{"compound": "InGa6P3Sb4", "space_group": "Cm", "system": "neutral P on the Ga site (site 3 of 6), 42-atom simulation cell, with respect to the elemental phases", "method": "r2SCAN meta-GGA", "defect formation energy [eV]": 2.23}
{"compound": "In3P2Sb", "space_group": "P21", "system": "Sn substituting for Sb, 1 in 4", "method": "DFT-LDA", "remark": "doubtful: it includes the strain energy of another functional's geometry", "ΔE_sub [eV]": 0.54}
{"compound": "MoAl5", "space_group": "P6322", "system": "Bi substituting for Mo, 1 in 8", "method": "r2SCAN+SOC", "remark": "doubtful: it includes the strain energy of another functional's geometry", "ΔE_sub [eV]": 5.44}
{"compound": "Cu2Sb-type manganese aluminum germanide", "space_group": "P4/nmm", "method": "r2SCAN-L", "magnetization M [Bohr magnetons per atom]": 0.62, "experiment": "saturation moment per atom 0.567 μB (Cu2Sb type, spontaneous moment)"}
{"compound": "chalcopyrite-type zinc tin phosphide", "system": "Sn-site Se, 1 out of 10", "method": "HSE06 hybrid DFT", "remark": "doubtful: it includes the strain energy of another functional's geometry", "ΔE_sub [eV]": 2.81}
{"compound": "Sr3Ta2TiO9", "space_group": "P-3m1", "system": "O-site N (next to 2 Ta), dopant: N, 11.1%", "method": "DFT-LDA", "density of states within about 0.4 eV of the Fermi energy [states/eV per atom]": 0.167}
{"compound": "TlInCdGeSe4", "space_group": "I222", "method": "r2SCAN+rVV10", "remark": "doubtful: the cell and its end members may not have kept one structure", "mixing enthalpy with respect to I-42m Tl2CdGeSe4 and I-42m In2CdGeSe4 [meV atom⁻¹]": 1.128}
{"compound": "MgZr", "system": "(001)-oriented film, ≈10-Å-thick layer, film plane {100} in the underlying cubic frame, outermost Mg exchanged for Ag", "method": "HSE06 hybrid DFT", "work function [eV]": 3.35}
{"compound": "L21 Co2MnGa", "system": "neutral Co-site vacancy, 32-atom simulation cell", "method": "r2SCAN meta-GGA", "density of states within about 0.4 eV of the Fermi energy [states/eV per atom]": 0.759, "spin polarization P close to the Fermi level [%]": -0.03, "M_tot per cell [μB]": 36.36, "largest atomic spin magnetic moment [μB]": 3.272}
{"compound": "KBiSTe", "space_group": "R3m", "method": "PET-OMAD-S (machine-learned potential)", "Voigt–Reuss–Hill shear modulus [GPa]": 17.93, "Young's modulus E in the Hill approximation [GPa]": 44.95, "elastic tensor component C11 [GPa]": 58.39, "elastic tensor component C12 [GPa]": 16.40, "elastic tensor component C13 [GPa]": 19.10, "elastic tensor component C33 [GPa]": 47.97}
{"compound": "Zn3Al5", "space_group": "R-3m", "method": "r2SCAN meta-GGA", "calculated density [g cm⁻³]": 4.438, "mean nearest-neighbour distance [Å]": 2.767, "a-axis length [Å]": 5.659, "lattice parameter c [Å]": 13.40, "average nearest-neighbor distance around Al (CN = 6) [Å]": 2.767}
{"compound": "BaAgCrTe3", "space_group": "P21/m", "system": "(001) surface, 9.5 Å film", "method": "r2SCAN meta-GGA", "largest atomic spin magnetic moment [μB]": 3.493}
{"compound": "Ta2TiPt2Se10", "space_group": "P1", "method": "rVV10", "density of states within about 0.4 eV of the Fermi energy [states/eV per atom]": 0.379}
{"compound": "SrAl", "space_group": "C2/m", "method": "r2SCAN meta-GGA", "volume per atom [Å^3/atom]": 37.2}
{"compound": "CaPbTi2O6", "space_group": "P4mm", "system": "neutral Ca on the Ti site (site 2 of 2), 40-atom simulation cell", "method": "r2SCAN meta-GGA", "theoretical maximum gap around the Fermi energy [eV]": 2.254, "theoretical HOMO-LUMO energy gap ΔEHL [eV]": 0.000}
{"compound": "LiScI4", "space_group": "C2/m", "system": "isolated sheet, N = 4 layers", "method": "rVV10", "cleavage energy [J/m2]": 0.28}